Simulation summary

formula; space group; system; experimental value; method; remark; result
CrTi6C4Al; P-6m2; -; -; GGA-PBE; -; "ρ_calc 4.580 g/cm³; average distance from each atom to its closest neighbor 2.227 Å; a 3.060 Å; unit-cell edge length c 18.52 Å; mean distance d_avg of the 6 nearest atoms from the Al site 2.899 Å"
orthorhombic V2F; #69; -; -; GGA-PBEsol; without LO-TO splitting; highest-frequency Γ mode without LO–TO splitting 511 cm⁻¹
monoclinic Au2As2S3TeSe2; #8; cell parameters taken from Ag2As2S3TeSe2; -; GGA-PBE; -; computed band gap 0.00 eV
cubic Li2CdPb; #216; -; -; PBE+D3(BJ); doubtful; average vF 7.401 10⁵ m/s
orthorhombic BaCaZr2O6; #65; -; -; GGA-PBE; -; computed band gap 3.14 eV
orthorhombic ordered GaP0.25As0.75; #38; biaxial ε∥ = -3%, (001) plane; -; PET-OMat-S (machine-learned potential); without LO-TO splitting; highest-frequency Γ mode without LO–TO splitting 337 cm⁻¹
LaVO3; Pnma; +0.5% biaxial strain in the (001) plane; unstrained LaVO3 (Pnma): optical gap 1.0 eV (indirect absorption edge, approximate); GGA-PBEsol; -; computed band gap 0.00 eV
monoclinic SbNb2PO10; #6; -; -; GGA-PBEsol; doubtful; hole effective mass (harmonic mean over directions) 4.828 mₑ